Relaxed structures from a DFT study of Ni(CH2CHCH2)Cp adsorbed on Ni-terminated δ-Ni2Si(100) (axes b < a < c) precovered with 7.6 H per nm²

They can include metastable forms and reference structures, such as a clean host or a free molecule. Learned potentials proposed many of the starting structures, and made any amorphous part.

A slab (C8H18Ni49Si24), relaxed in rev-vdW-DF2 with the first 32 atoms held:
99
Lattice="10.2355 0 0 -0.551 10.2207 0 0 0 25" pbc="T T F"
Ni 0.311 1.679 6
Ni 7.85 4.234 6
Ni 5.154 6.789 6
Ni 2.457 9.344 6
Ni 4.737 0.949 6.646
Ni 2.041 3.504 6.646
Ni 9.58 6.059 6.646
Ni 6.883 8.614 6.646
Si 9.008 0.055 6.872
Si 6.311 2.61 6.872
Si 3.615 5.165 6.872
Si 0.918 7.72 6.872
Si 2.542 1.332 7.232
Si -0.155 3.887 7.232
Si 7.384 6.443 7.232
Si 4.687 8.998 7.232
Ni 8.507 2.226 7.459
Ni 5.81 4.782 7.459
Ni 3.114 7.337 7.459
Ni 0.417 9.892 7.459
Ni 6.777 0.401 8.104
Ni 4.081 2.956 8.104
Ni 1.384 5.511 8.104
Ni 8.923 8.067 8.104
Ni 0.762 2.154 8.508
Ni 8.3 4.709 8.508
Ni 5.604 7.264 8.508
Ni 2.907 9.819 8.508
Ni 9.268 0.329 9.154
Ni 6.571 2.884 9.154
Ni 3.874 5.439 9.154
Ni 1.178 7.994 9.154
Si 2.274 3.749 9.221
Si 7.142 8.896 9.315
Si 5.003 1.219 9.4
Si 9.837 6.336 9.373
Si 6.062 5.05 9.704
Si 3.365 7.599 9.74
Si 8.744 2.497 9.756
Si 0.679 10.135 9.757
Ni 7.638 6.714 9.912
Ni 4.936 9.26 9.946
Ni 2.817 1.568 9.975
Ni 0.062 4.163 9.979
Ni 7.211 0.872 10.598
Ni 4.59 3.407 10.622
Ni 1.779 6.029 10.566
Ni 9.372 8.517 10.599
Ni 0.365 1.71 10.963
Ni 7.801 4.343 11.037
Ni 5.142 6.732 11.05
Ni 2.561 9.325 11.049
Ni 2.024 3.478 11.411
Ni 6.826 8.575 11.531
Ni 4.736 0.991 11.736
Ni 9.601 6.058 11.69
Si 3.609 5.17 11.818
Si 8.962 0.01 11.995
Si 6.341 2.638 11.983
Si 0.921 7.706 12.068
Ni 8.546 2.249 12.224
Si 7.341 6.42 12.191
Ni 0.424 9.896 12.233
Si 2.517 1.373 12.306
Si -0.097 3.89 12.327
Si 4.653 8.965 12.268
Ni 3.089 7.288 12.495
Ni 5.761 4.759 12.637
Ni 6.848 0.382 13.036
Ni 1.591 5.29 13.004
Ni 8.854 8.122 13.026
Ni 3.76 3.214 13.12
H 5.216 0.514 13.245
H 9.029 6.492 13.189
H 1.631 0.45 13.45
H 9.296 2.935 13.457
Ni 5.633 7.303 13.562
H 2.105 6.683 13.724
H 2.936 2.051 13.822
H 2.618 4.274 13.763
H 0.477 4.595 13.879
C 5.486 3.897 14.464
H 6.287 3.178 14.662
C 8.153 0.227 14.775
H 4.49 3.487 14.802
H 3.688 5.888 14.78
C 8.666 9.418 14.77
C 5.724 5.254 14.868
H 8.362 1.276 14.98
C 4.691 6.232 15.033
C 8.061 8.162 14.981
H 9.71 9.654 14.972
C 6.367 9.8 14.99
C 6.596 8.341 15.074
H 6.724 5.475 15.259
H 6.037 0.046 15.431
H 8.569 7.299 15.414
H 4.706 6.857 15.926
H 6.163 7.879 15.966

A slab (C8H18Ni49Si24), relaxed in rev-vdW-DF2 with the first 32 atoms held:
99
Lattice="10.2355 0 0 -0.551 10.2207 0 0 0 25" pbc="T T F"
Ni 0.311 1.679 6
Ni 7.85 4.234 6
Ni 5.154 6.789 6
Ni 2.457 9.344 6
Ni 4.737 0.949 6.646
Ni 2.041 3.504 6.646
Ni 9.58 6.059 6.646
Ni 6.883 8.614 6.646
Si 9.008 0.055 6.872
Si 6.311 2.61 6.872
Si 3.615 5.165 6.872
Si 0.918 7.72 6.872
Si 2.542 1.332 7.232
Si -0.155 3.887 7.232
Si 7.384 6.443 7.232
Si 4.687 8.998 7.232
Ni 8.507 2.226 7.459
Ni 5.81 4.782 7.459
Ni 3.114 7.337 7.459
Ni 0.417 9.892 7.459
Ni 6.777 0.401 8.104
Ni 4.081 2.956 8.104
Ni 1.384 5.511 8.104
Ni 8.923 8.067 8.104
Ni 0.762 2.154 8.508
Ni 8.3 4.709 8.508
Ni 5.604 7.264 8.508
Ni 2.907 9.819 8.508
Ni 9.268 0.329 9.154
Ni 6.571 2.884 9.154
Ni 3.874 5.439 9.154
Ni 1.178 7.994 9.154
Si 2.274 3.749 9.221
Si 7.143 8.896 9.316
Si 5.003 1.219 9.401
Si 9.837 6.336 9.372
Si 6.062 5.05 9.706
Si 3.364 7.6 9.739
Si 8.744 2.497 9.756
Si 0.679 10.135 9.757
Ni 7.639 6.714 9.912
Ni 4.937 9.26 9.946
Ni 2.817 1.568 9.976
Ni 0.062 4.164 9.978
Ni 7.212 0.873 10.599
Ni 4.588 3.405 10.621
Ni 1.778 6.03 10.565
Ni 9.373 8.518 10.599
Ni 0.365 1.712 10.962
Ni 7.804 4.344 11.036
Ni 5.143 6.736 11.047
Ni 2.563 9.328 11.048
Ni 2.025 3.479 11.411
Ni 6.828 8.575 11.533
Ni 4.738 0.992 11.739
Ni 9.603 6.059 11.689
Si 3.608 5.173 11.813
Si 8.964 0.012 11.995
Si 6.342 2.64 11.983
Si 0.923 7.709 12.066
Ni 8.547 2.25 12.224
Si 7.344 6.42 12.192
Ni 0.428 9.9 12.232
Si 2.522 1.379 12.309
Si -0.097 3.891 12.326
Si 4.654 8.967 12.269
Ni 3.091 7.291 12.492
Ni 5.758 4.761 12.625
Ni 6.849 0.381 13.038
Ni 1.589 5.293 13.001
Ni 8.862 8.127 13.026
Ni 3.761 3.224 13.124
H 5.218 0.524 13.25
H 9.026 6.494 13.187
H 1.636 0.456 13.449
H 9.296 2.937 13.457
Ni 5.635 7.303 13.559
H 2.094 6.692 13.715
H 2.937 2.062 13.825
H 2.617 4.282 13.765
H 0.476 4.598 13.878
C 5.484 3.939 14.466
H 6.295 3.233 14.671
C 8.158 0.227 14.777
H 4.495 3.511 14.804
H 3.66 5.912 14.78
C 8.676 9.424 14.77
C 5.701 5.297 14.883
H 8.362 1.277 14.983
C 4.659 6.262 15.037
C 8.077 8.164 14.98
H -0.516 9.664 14.971
C 6.376 9.794 14.991
C 6.612 8.336 15.072
H 6.696 5.527 15.284
H 6.043 0.035 15.432
H 8.589 7.303 15.412
H 4.667 6.91 15.914
H 6.179 7.865 15.958

A slab (C8H18Ni49Si24), relaxed in rev-vdW-DF2 with the first 32 atoms held:
99
Lattice="10.2355 0 0 -0.551 10.2207 0 0 0 25" pbc="T T F"
Ni 0.311 1.679 6
Ni 7.85 4.234 6
Ni 5.154 6.789 6
Ni 2.457 9.344 6
Ni 4.737 0.949 6.646
Ni 2.041 3.504 6.646
Ni 9.58 6.059 6.646
Ni 6.883 8.614 6.646
Si 9.008 0.055 6.872
Si 6.311 2.61 6.872
Si 3.615 5.165 6.872
Si 0.918 7.72 6.872
Si 2.542 1.332 7.232
Si -0.155 3.887 7.232
Si 7.384 6.443 7.232
Si 4.687 8.998 7.232
Ni 8.507 2.226 7.459
Ni 5.81 4.782 7.459
Ni 3.114 7.337 7.459
Ni 0.417 9.892 7.459
Ni 6.777 0.401 8.104
Ni 4.081 2.956 8.104
Ni 1.384 5.511 8.104
Ni 8.923 8.067 8.104
Ni 0.762 2.154 8.508
Ni 8.3 4.709 8.508
Ni 5.604 7.264 8.508
Ni 2.907 9.819 8.508
Ni 9.268 0.329 9.154
Ni 6.571 2.884 9.154
Ni 3.874 5.439 9.154
Ni 1.178 7.994 9.154
Si 4.983 1.2 9.27
Si 2.295 3.783 9.346
Si 9.844 6.337 9.373
Si 7.132 8.877 9.355
Si 6.083 5.041 9.706
Si 0.675 10.178 9.7
Si 8.766 2.486 9.753
Si 3.347 7.604 9.767
Ni 2.786 1.611 9.95
Ni 0.085 4.155 9.962
Ni 7.655 6.701 9.968
Ni 4.92 9.225 10.017
Ni 7.222 0.846 10.515
Ni 4.538 3.473 10.554
Ni 1.81 5.984 10.607
Ni 9.413 8.573 10.566
Ni 5.2 6.706 10.988
Ni 0.288 1.617 11.084
Ni 7.828 4.197 11.061
Ni 2.383 9.459 11.077
Ni 4.727 0.963 11.474
Ni 2.001 3.465 11.584
Ni 6.811 8.552 11.639
Ni 9.576 6.026 11.684
Si 8.966 0.014 11.957
Si 6.286 2.583 11.999
Si 3.586 5.134 12.029
Si 0.913 7.747 11.983
Si 7.327 6.359 12.231
Ni 3.144 7.377 12.24
Si 2.56 1.328 12.323
Si 10.018 3.849 12.262
Si 4.655 9.08 12.375
Ni 8.459 2.16 12.481
Ni 5.777 4.738 12.615
Ni 0.383 9.92 12.7
Ni 6.746 0.446 12.91
Ni 4.133 2.923 12.911
Ni 1.474 5.483 13.012
Ni 8.867 8.096 12.97
H 9.014 6.435 13.193
H 7.237 8.095 13.194
H 3.862 8.064 13.493
Ni 0.657 2.217 13.602
H 6.669 5.665 13.608
H 7.549 1.559 13.77
H 3.468 1.785 13.8
H 5.107 3.866 13.848
H 5.204 9.877 13.872
C -0.014 8.909 14.467
H 0.739 8.156 14.686
H 3.172 4.491 14.818
C 2.089 4.604 14.834
H 9.177 8.592 14.758
C 0.868 0.021 14.865
H 9.096 0.759 14.885
C 10.131 1.048 15.091
C 1.404 5.813 15.09
H 1.883 0.181 15.247
C 1.197 3.482 15.163
H 1.91 6.768 15.229
C -0.035 4.107 15.646
C 0.078 5.475 15.568
H 1.679 2.673 15.726
H 9.527 6.191 15.803
H 0.002 1.622 16.012
H 9.303 3.571 15.95

A slab (C8H18Ni49Si24), relaxed in rev-vdW-DF2 with the first 32 atoms held:
99
Lattice="10.2355 0 0 -0.551 10.2207 0 0 0 25" pbc="T T F"
Ni 0.311 1.679 6
Ni 7.85 4.234 6
Ni 5.154 6.789 6
Ni 2.457 9.344 6
Ni 4.737 0.949 6.646
Ni 2.041 3.504 6.646
Ni 9.58 6.059 6.646
Ni 6.883 8.614 6.646
Si 9.008 0.055 6.872
Si 6.311 2.61 6.872
Si 3.615 5.165 6.872
Si 0.918 7.72 6.872
Si 2.542 1.332 7.232
Si -0.155 3.887 7.232
Si 7.384 6.443 7.232
Si 4.687 8.998 7.232
Ni 8.507 2.226 7.459
Ni 5.81 4.782 7.459
Ni 3.114 7.337 7.459
Ni 0.417 9.892 7.459
Ni 6.777 0.401 8.104
Ni 4.081 2.956 8.104
Ni 1.384 5.511 8.104
Ni 8.923 8.067 8.104
Ni 0.762 2.154 8.508
Ni 8.3 4.709 8.508
Ni 5.604 7.264 8.508
Ni 2.907 9.819 8.508
Ni 9.268 0.329 9.154
Ni 6.571 2.884 9.154
Ni 3.874 5.439 9.154
Ni 1.178 7.994 9.154
Si 4.984 1.204 9.278
Si 2.295 3.782 9.349
Si 7.131 8.875 9.339
Si 9.842 6.336 9.377
Si 6.081 5.037 9.708
Si 0.68 10.179 9.699
Si 8.762 2.492 9.754
Si 3.344 7.602 9.768
Ni 2.791 1.611 9.956
Ni 0.085 4.157 9.963
Ni 7.649 6.698 9.965
Ni 4.918 9.228 10.002
Ni 7.211 0.859 10.512
Ni 4.541 3.469 10.56
Ni 1.805 5.984 10.608
Ni 9.423 8.559 10.559
Ni 5.187 6.699 10.991
Ni 0.308 1.641 11.07
Ni 7.822 4.204 11.074
Ni 2.389 9.46 11.083
Ni 4.747 0.961 11.489
Ni 2 3.473 11.587
Ni 6.8 8.533 11.609
Ni 9.569 6.047 11.69
Si 8.995 0.03 11.865
Si 6.291 2.56 12.037
Si 3.584 5.131 12.034
Si 0.902 7.752 11.998
Si 7.312 6.369 12.238
Ni 3.129 7.368 12.245
Si 2.563 1.33 12.324
Si 10.007 3.862 12.262
Si 4.629 9.062 12.351
Ni 8.463 2.147 12.466
Ni 5.779 4.724 12.617
Ni 0.376 9.929 12.69
Ni 6.797 0.336 12.92
Ni 4.12 2.931 12.918
Ni 1.466 5.488 13.013
Ni 8.81 8.135 12.961
H 8.914 6.478 13.193
H 7.277 8.895 13.188
H 3.878 8.034 13.492
Ni 0.66 2.236 13.598
H 6.634 5.672 13.611
H 7.531 1.54 13.739
H 3.468 1.779 13.8
H 5.1 3.864 13.855
H 5.13 9.927 13.851
C -0.052 8.918 14.45
H 0.688 8.155 14.678
H 9.136 8.616 14.747
H 3.165 4.522 14.832
C 2.081 4.626 14.84
C 0.851 0.026 14.852
H 9.089 0.791 14.873
C 10.128 1.065 15.081
C 1.383 5.83 15.087
H 1.867 0.169 15.239
C 1.195 3.499 15.166
H 1.881 6.79 15.226
C -0.045 4.114 15.639
C 0.056 5.482 15.555
H 1.678 2.688 15.726
H 9.497 6.193 15.781
H 9.295 3.571 15.939
H 0.007 1.633 16.005

A slab (C8H18Ni49Si24), relaxed in rev-vdW-DF2 with the first 32 atoms held:
99
Lattice="10.2355 0 0 -0.551 10.2207 0 0 0 25" pbc="T T F"
Ni 0.311 1.679 6
Ni 7.85 4.234 6
Ni 5.154 6.789 6
Ni 2.457 9.344 6
Ni 4.737 0.949 6.646
Ni 2.041 3.504 6.646
Ni 9.58 6.059 6.646
Ni 6.883 8.614 6.646
Si 9.008 0.055 6.872
Si 6.311 2.61 6.872
Si 3.615 5.165 6.872
Si 0.918 7.72 6.872
Si 2.542 1.332 7.232
Si -0.155 3.887 7.232
Si 7.384 6.443 7.232
Si 4.687 8.998 7.232
Ni 8.507 2.226 7.459
Ni 5.81 4.782 7.459
Ni 3.114 7.337 7.459
Ni 0.417 9.892 7.459
Ni 6.777 0.401 8.104
Ni 4.081 2.956 8.104
Ni 1.384 5.511 8.104
Ni 8.923 8.067 8.104
Ni 0.762 2.154 8.508
Ni 8.3 4.709 8.508
Ni 5.604 7.264 8.508
Ni 2.907 9.819 8.508
Ni 9.268 0.329 9.154
Ni 6.571 2.884 9.154
Ni 3.874 5.439 9.154
Ni 1.178 7.994 9.154
Si 2.281 3.755 9.302
Si 9.837 6.332 9.339
Si 7.139 8.893 9.303
Si 5.003 1.222 9.388
Si 6.048 5.056 9.7
Si 3.377 7.596 9.727
Si 8.748 2.495 9.755
Si 0.675 10.156 9.752
Ni 7.628 6.699 9.902
Ni 2.821 1.574 10.006
Ni 0.068 4.168 9.989
Ni 4.933 9.254 9.959
Ni 7.228 0.856 10.595
Ni 4.552 3.457 10.607
Ni 1.845 5.997 10.55
Ni 9.343 8.535 10.568
Ni 0.384 1.768 10.972
Ni 7.763 4.306 11.025
Ni 5.075 6.673 11.108
Ni 2.535 9.313 11.068
Ni 2.042 3.532 11.533
Ni 6.858 8.527 11.52
Ni 9.498 6.023 11.614
Ni 4.755 0.918 11.7
Si 6.323 2.616 11.925
Si 0.873 7.71 11.897
Si 8.384 10.204 12.03
Si 3.547 5.114 12.081
Ni 8.53 2.23 12.23
Si 7.314 6.377 12.193
Ni 0.383 9.911 12.196
Si 2.505 1.384 12.313
Si -0.103 3.867 12.339
Si 4.734 8.902 12.254
Ni 3.05 7.3 12.55
Ni 5.768 4.719 12.688
H 2.915 8.883 12.719
Ni 6.8 0.328 13.039
Ni 4.026 2.977 13.048
Ni 1.286 5.574 12.965
Ni 8.883 8.037 12.998
H 9.869 6.549 13.177
H 5.24 0.893 13.269
H 1.684 0.408 13.429
H 9.199 3.013 13.469
Ni 5.633 7.241 13.597
H 2.858 2.212 13.791
H 2.142 6.685 13.82
H 0.704 4.438 13.892
C 5.521 3.829 14.524
H 6.342 3.132 14.712
C 8.683 9.325 14.738
C 8.177 0.142 14.757
H 4.525 3.419 14.843
H 3.701 5.805 14.827
C 5.744 5.19 14.918
C 8.068 8.071 14.947
H -0.507 9.554 14.939
H 8.397 1.191 14.952
C 6.387 9.728 14.987
C 4.703 6.161 15.074
C 6.609 8.268 15.079
H 6.742 5.425 15.305
H 8.574 7.196 15.359
H 5.515 10.203 15.44
H 4.71 6.795 15.962
H 6.191 7.813 15.982

A slab (C8H18Ni49Si24), relaxed in rev-vdW-DF2 with the first 32 atoms held:
99
Lattice="10.2355 0 0 -0.551 10.2207 0 0 0 25" pbc="T T F"
Ni 0.311 1.679 6
Ni 7.85 4.234 6
Ni 5.154 6.789 6
Ni 2.457 9.344 6
Ni 4.737 0.949 6.646
Ni 2.041 3.504 6.646
Ni 9.58 6.059 6.646
Ni 6.883 8.614 6.646
Si 9.008 0.055 6.872
Si 6.311 2.61 6.872
Si 3.615 5.165 6.872
Si 0.918 7.72 6.872
Si 2.542 1.332 7.232
Si -0.155 3.887 7.232
Si 7.384 6.443 7.232
Si 4.687 8.998 7.232
Ni 8.507 2.226 7.459
Ni 5.81 4.782 7.459
Ni 3.114 7.337 7.459
Ni 0.417 9.892 7.459
Ni 6.777 0.401 8.104
Ni 4.081 2.956 8.104
Ni 1.384 5.511 8.104
Ni 8.923 8.067 8.104
Ni 0.762 2.154 8.508
Ni 8.3 4.709 8.508
Ni 5.604 7.264 8.508
Ni 2.907 9.819 8.508
Ni 9.268 0.329 9.154
Ni 6.571 2.884 9.154
Ni 3.874 5.439 9.154
Ni 1.178 7.994 9.154
Si 4.985 1.211 9.271
Si 2.289 3.765 9.273
Si 9.827 6.322 9.29
Si 7.132 8.875 9.289
Si 6.062 5.046 9.726
Si 8.739 2.486 9.786
Si 3.359 7.583 9.788
Si 0.662 10.151 9.772
Ni 2.781 1.585 9.94
Ni 0.075 4.13 9.935
Ni 4.918 9.241 9.932
Ni 7.615 6.685 9.954
Ni 7.202 0.848 10.499
Ni 4.538 3.439 10.533
Ni 1.807 5.958 10.498
Ni 9.352 8.518 10.494
Ni 0.283 1.651 11.136
Ni 2.429 9.318 11.134
Ni 7.762 4.213 11.164
Ni 5.139 6.699 11.158
Ni 4.706 0.922 11.468
Ni 2.018 3.47 11.471
Ni 9.54 6.006 11.493
Ni 6.832 8.569 11.49
Si 0.84 7.633 12.048
Si 8.374 10.194 12.046
Si 6.219 2.561 12.067
Si 3.573 5.07 12.068
Si 2.49 1.277 12.28
Si -0.193 3.828 12.27
Si 7.337 6.39 12.299
Si 4.629 8.957 12.266
Ni 8.425 2.151 12.448
Ni 3.041 7.253 12.439
Ni 0.339 9.811 12.454
Ni 5.754 4.719 12.732
Ni 6.729 0.373 12.867
Ni 4.036 2.906 12.89
Ni 1.364 5.462 12.87
Ni 8.887 8.031 12.862
H 7.742 1.305 13.753
H 3.101 1.914 13.77
H 0.458 4.459 13.757
H 2.264 6.511 13.753
H 7.979 7.086 13.774
H -0.402 9.03 13.761
H 5.236 9.629 13.757
H 4.939 3.804 13.886
H 4.857 6.992 14.307
H 7.964 3.685 14.407
C 5.084 6.694 15.327
H 9.096 5.681 15.418
C 7.853 3.901 15.476
H 6.217 2.503 15.742
H 3.618 5.037 15.69
Ni 6.465 5.208 15.94
H 6.795 8.03 15.886
C 8.477 5.034 16.043
C 4.425 5.665 16.061
C 6.853 3.246 16.23
C 6.098 7.243 16.166
H 8.677 5.074 17.118
H 6.95 3.16 17.316
C 4.976 5.644 17.391
C 5.996 6.621 17.461
H 4.681 4.966 18.188
H 6.627 6.833 18.32

A slab (H8Ni48Si24), relaxed in rev-vdW-DF2 with the first 32 atoms held:
80
Lattice="10.2355 0 0 -0.551 10.2207 0 0 0 25" pbc="T T F"
Ni 0.311 1.679 6
Ni 7.85 4.234 6
Ni 5.154 6.789 6
Ni 2.457 9.344 6
Ni 4.737 0.949 6.646
Ni 2.041 3.504 6.646
Ni 9.58 6.059 6.646
Ni 6.883 8.614 6.646
Si 9.008 0.055 6.872
Si 6.311 2.61 6.872
Si 3.615 5.165 6.872
Si 0.918 7.72 6.872
Si 2.542 1.332 7.232
Si -0.155 3.887 7.232
Si 7.384 6.443 7.232
Si 4.687 8.998 7.232
Ni 8.507 2.226 7.459
Ni 5.81 4.782 7.459
Ni 3.114 7.337 7.459
Ni 0.417 9.892 7.459
Ni 6.777 0.401 8.104
Ni 4.081 2.956 8.104
Ni 1.384 5.511 8.104
Ni 8.923 8.067 8.104
Ni 0.762 2.154 8.508
Ni 8.3 4.709 8.508
Ni 5.604 7.264 8.508
Ni 2.907 9.819 8.508
Ni 9.268 0.329 9.154
Ni 6.571 2.884 9.154
Ni 3.874 5.439 9.154
Ni 1.178 7.994 9.154
Si 2.279 3.75 9.223
Si 5.008 1.216 9.408
Si 9.832 6.337 9.395
Si 7.144 8.9 9.367
Si 3.357 7.601 9.729
Si 8.736 2.481 9.777
Si 6.058 5.033 9.768
Si 0.663 10.129 9.775
Ni 7.63 6.713 9.94
Ni 2.796 1.556 9.967
Ni 0.064 4.154 9.962
Ni 4.939 9.263 9.961
Ni 9.351 8.553 10.55
Ni 7.229 0.886 10.567
Ni 4.547 3.353 10.552
Ni 1.79 6.013 10.564
Ni 0.345 1.705 10.968
Ni 7.89 4.305 11.024
Ni 5.131 6.829 11.036
Ni 2.52 9.299 11.044
Ni 1.995 3.463 11.401
Ni 6.849 8.591 11.606
Ni 4.651 0.967 11.702
Ni 9.639 5.983 11.688
Si 3.629 5.164 11.827
Si 0.899 7.686 12.113
Si 6.256 2.573 12.205
Ni 5.793 4.753 12.245
Si 7.34 6.429 12.238
Si 2.451 1.341 12.315
Ni 8.503 2.208 12.264
Si 4.651 8.921 12.263
Ni 0.379 9.877 12.261
Si 8.372 10.195 12.257
Si -0.092 3.831 12.359
Ni 3.067 7.276 12.481
Ni 6.701 0.383 12.923
Ni 8.913 7.992 12.899
Ni 3.836 3.118 12.96
Ni 1.679 5.253 13.034
H 5.137 0.248 13.275
H 8.95 6.423 13.251
H 1.564 0.414 13.493
H 9.263 2.872 13.49
H 2.887 4.266 13.717
H 2.985 2.055 13.783
H 0.546 4.444 13.85
H 2.329 6.576 13.799
